First-principles data

At the r2SCAN meta-GGA level, the lanthanum bismuth oxide La3Bi5O12 (I-43m) (T/K = 300) shows a lattice thermal conductivity κL of 1.9 W/m·K, an isotopically pure lattice thermal conductivity of 2.0 W/m·K, a lattice thermal conductivity at a grain size of 100 nm of 1.3 W/m·K, a lattice contribution to the thermal diffusivity of 1.0 mm²/s, a volumetric heat capacity at constant volume of 1.92 MJ/(m³ K) and a heat-capacity-weighted anharmonic linewidth (% of frequency) of 3.6.
According to r2SCAN meta-GGA, CaZr2TeO8 (Cmmm) (T/K = 600) has a lattice thermal conductivity κL of 5.1 W/m·K, an isotopically pure lattice thermal conductivity of 5.2 W/m·K, a lattice thermal conductivity at a grain size of 100 nm of 4.0 W/m·K, a lattice contribution to the thermal diffusivity of 1.7 mm²/s, a volumetric heat capacity at constant volume of 2.98 MJ/(m³ K) and a heat-capacity-weighted anharmonic linewidth (% of frequency) of 4.9.